DFT results

* CTi2 [I41/amd, #141], Na substitutional on Ti, 1 of 16 replaced: rev-vdW-DF2 density of states within about 0.4 eV of the Fermi level 0.644 states/eV per atom
* Al2Cu3Ni [P3m1, #156], Si substitutional on Al (site 3 of 4), dopant: Si, 25%: v2-sregTM (remark: doubtful: the cells may be in different spin or electronic states, so their differences needn't come from the stated change) density of states within about 0.4 eV of the Fermi level 0.509 states/eV per atom, net spin moment of the cell 0.411 μB